{"compound": "monoclinic Al3CaLuO7", "space_group": "P21, #4", "method": "r²SCAN", "band gap E_g neglecting spin-orbit coupling (r2SCAN) [eV]": 4.77}
{"compound": "rhombohedral O12PoSc6", "space_group": "R-3, #148", "method": "r²SCAN", "band gap E_g neglecting spin-orbit coupling (r2SCAN) [eV]": 2.37}
{"compound": "trigonal AgBr6NaSn", "space_group": "P312, #149", "method": "r²SCAN", "band gap E_g neglecting spin-orbit coupling (r2SCAN) [eV]": 0.98}
{"compound": "monoclinic CaCsPS4", "space_group": "P21/m, #11", "method": "r²SCAN", "band gap E_g neglecting spin-orbit coupling (r2SCAN) [eV]": 3.08}
{"compound": "tetragonal AgKNaPS4", "space_group": "I-4, #82", "method": "r²SCAN", "band gap E_g neglecting spin-orbit coupling (r2SCAN) [eV]": 2.48}
{"compound": "monoclinic CsP2S3ScSe4", "space_group": "C2, #5", "method": "r²SCAN", "band gap E_g neglecting spin-orbit coupling (r2SCAN) [eV]": 1.83}
{"compound": "monoclinic CsO4PaRb2", "space_group": "C2/m, #12", "method": "r²SCAN", "band gap E_g neglecting spin-orbit coupling (r2SCAN) [eV]": 3.34}
{"compound": "orthorhombic AsO4P", "space_group": "Pnma, #62", "method": "r²SCAN", "band gap E_g neglecting spin-orbit coupling (r2SCAN) [eV]": 5.46}
{"compound": "triclinic As4Bi6O20Zn", "space_group": "P1, #1", "method": "r²SCAN", "band gap E_g neglecting spin-orbit coupling (r2SCAN) [eV]": 3.85}
{"compound": "monoclinic C6H6NO6PZn", "space_group": "P21/m, #11", "method": "r²SCAN", "band gap E_g neglecting spin-orbit coupling (r2SCAN) [eV]": 2.75}
{"compound": "tetragonal Cl16Hg3Tl10", "space_group": "I4/m, #87", "method": "r²SCAN", "band gap E_g neglecting spin-orbit coupling (r2SCAN) [eV]": 2.73}
{"compound": "tetragonal C3H2O4", "space_group": "P41212, #92", "method": "r²SCAN", "band gap E_g neglecting spin-orbit coupling (r2SCAN) [eV]": 4.09}